- SrMnIrP2 (I-4m2): r²SCAN g(E_F) 0.28 per eV per atom